| formula | space group | system | theory | remark | result |
|---|---|---|---|---|---|
| MnRu2As(110) slab | Fm-3m | film thickness 6.3 Å | PET-OMat-S (machine-learned potential) | - | E_surf 1.3 J m-2 |
| InGaNAs(11-20) slab | P3m1 | film thickness 7.5 Å | r2SCAN meta-GGA | - | average nearest-neighbor distance ⟨dNN⟩ 2.073 Å; separation of the film's two opposite outermost atomic planes 6.757 Å; separation of the closest pair of atoms 1.839 Å |
| CaCr2HfO6 | R3 | substitutional Mn impurity at the Cr site (site 1 of 2), substituted fraction x = 1/8 | r2SCAN+rVV10 | doubtful: it includes the strain energy of another functional's geometry | ΔE_sub 1.1 eV |
| Mg2TaN3 | C2/c | - | HSE06 hybrid DFT | - | theoretical largest energy gap near the Fermi level 2.690 eV; theoretical HOMO-LUMO energy gap ΔEHL 2.690 eV |
| Li6FeCl8 | Fm-3m | Br substituting for Cl (6-fold site), 12.5% Br | TPSS | - | near-EF spin polarization -100 %; cell spin magnetic moment 4 μB; largest local spin magnetic moment μ_spin 3.533 μB |
| scheelite LaNbO4(101) slab | - | film thickness 4.9 Å | r2SCAN+rVV10+SOC | - | ionization potential 7.0 eV |
| AlBAs2(11-20) slab | R3m | film thickness 9.2 Å | HISS | - | theoretical minimum direct energy gap 1.717 eV |
| Pb2SeTe | C2/m | (010) surface, 4.4 Å film | PET-OMAD-S (machine-learned potential) | - | E_surf 0.2 J m-2 |